Simulation summary

Task: estimate the LAK on r²SCAN geometries result for InN (space group P6_3mc) doped with 8.9×10²⁰ cm⁻³ of Si replacing 2.78% of the In atoms (periodically repeated neutral dopants, lattice constants fixed at the undoped r2SCAN values, no SOC) (remark: not checked against measurements).
Answer: electron–dopant scattering potential (rms matrix element × cell volume) for states 0.55 Å⁻¹ apart and 1.44 eV from the band edge 24 eV Å³

Task: estimate the HSE06 on r²SCAN geometries result for heavily tin-doped BP (F-43m, 1.3×10²¹ dopant atoms/cm³ on 3.12% of the boron sites) (periodically repeated neutral dopants, lattice constants fixed at the undoped r2SCAN values, no SOC) (remark: not checked against measurements).
Answer: electron–dopant scattering potential (rms matrix element × cell volume) for states 0.69 Å⁻¹ apart and 0.04 eV from the band edge 4 eV Å³

Q: What does LAK on r²SCAN geometries give for heavily sulfur-doped AlAs (F-43m, 1.4×10²¹ dopant atoms/cm³ on 6.25% of the arsenic sites) (periodically repeated neutral dopants, lattice constants fixed at the undoped r2SCAN values, no SOC) (remark: not checked against measurements)?
A: The electron–dopant scattering potential (rms matrix element × cell volume) for states 1.11 Å⁻¹ apart and 0.00 eV from the band edge is 37 eV Å³.

Q: What does TASK on r²SCAN+rVV10 geometries give for oxygen-doped 2H-WSe2 (P63/mmc) at a doping level of 3.2×10²⁰ atoms/cm³ (1% Se-site substitution) (layered bulk, periodic dopants (q = 0), undoped r2SCAN+rVV10 cell, w/o SOC) (remark: not checked against measurements)?
A: The electron–dopant scattering potential (rms matrix element × cell volume) for states 0.76 Å⁻¹ apart and 0.01 eV from the band edge is 9 eV Å³.

Q: What does TASK on r²SCAN+rVV10 geometries give for iodine-doped 2H-WS2 (P63/mmc) at a doping level of 7.7×10²⁰ atoms/cm³ (2.08% S-site substitution) (layered bulk, periodic dopants (q = 0), undoped r2SCAN+rVV10 cell, w/o SOC) (remark: not checked against measurements; its carriers are neither clearly free nor bound)?
A: The electron–dopant scattering potential (rms matrix element × cell volume) for states 0.66 Å⁻¹ apart and 0.00 eV from the band edge is 67 eV Å³.

Q: What does DFT-r2SCAN give for crystalline InGaZnO4 (R3m) at a substitutional Y doping level of 1.4×10²¹/cm³ (Zn-site fraction 11.1%) (ordered uncharged dopants in a crystal with separate gallium and zinc layers, r2SCAN-optimized lattice of the undoped material, spin-orbit effects ignored) (remark: not checked against measurements)?
A: The electron–dopant scattering potential (rms matrix element × cell volume) for states 0.73 Å⁻¹ apart and 1.51 eV from the band edge is 9 eV Å³.

Q: What does DFT-r2SCAN give for Si (Fd-3m) with Mn on 1.56% of the Si sites (7.7×10²⁰ cm⁻³) (periodic array of neutral dopants, at the undoped r2SCAN lattice, site symmetry -43m, no spin-orbit coupling) (remark: not checked against measurements)?
A: The electron–dopant scattering potential (rms matrix element × cell volume) for states 0.58 Å⁻¹ apart and 0.04 eV from the band edge is 21 eV Å³.

Task: estimate the TASK on r²SCAN geometries result for InP (space group F-43m) doped with 3.1×10²⁰ cm⁻³ Al occupying 1.56% of the In sublattice (neutral dopant repeated periodically, cell clamped at the dopant-free r2SCAN+rVV10 lattice, SO coupling ignored) (remark: not checked against measurements).
Answer: electron–dopant scattering potential (rms matrix element × cell volume) for states 0.93 Å⁻¹ apart and 0.88 eV from the band edge 26 eV Å³

Task: estimate the LAK on r²SCAN geometries result for S-doped GaAlAs2 (P-4m2, 1.4×10²¹ cm⁻³, 6.25% of As sites substituted) (ordered alloy, periodic dopants in charge state q = 0, undoped lattice parameters from r2SCAN, w/o SOC) (remark: not checked against measurements).
Answer: electron–dopant scattering potential (rms matrix element × cell volume) for states 1.11 Å⁻¹ apart and 0.00 eV from the band edge 58 eV Å³

Q: What does TASK on r²SCAN geometries give for heavily vanadium-doped ZnO (P63mc, 6.25% of the zinc replaced, 2.6×10²¹ dopant atoms/cm³) (periodically repeated neutral dopants, lattice constants fixed at the undoped r2SCAN values, no SOC) (remark: not checked against measurements; dopant states pin the Fermi level, so the carrier count is an estimate)?
A: The electron–dopant scattering potential (rms matrix element × cell volume) for states 0.60 Å⁻¹ apart and 1.05 eV from the band edge is 36 eV Å³.

Task: estimate the LAK on r²SCAN geometries result for SiGe (F-43m) with O on 1.56% of the Si sites (3.7×10²⁰ cm⁻³) (ordered alloy, periodic array of neutral dopants, at the undoped r2SCAN lattice, site symmetry 3m, no spin-orbit coupling) (remark: not checked against measurements; another form is close in energy, and other methods may prefer it).
Answer: electron–dopant scattering potential (rms matrix element × cell volume) for states 0.57 Å⁻¹ apart and 0.04 eV from the band edge 46 eV Å³